Within LDA, ScSbSeTe2 (R3m) (-3% biaxial strain in the (0001) plane, other dimensions held) (remark: doubtful) is found to have an electronic DOS in a window of about ±0.2 eV centered on the Fermi energy of 0.049 states/eV per atom. Within revPBE, ordered Ba0.5Ca0.5TiO3 (#63) is found to have a formation energy of -3.13 eV per atom.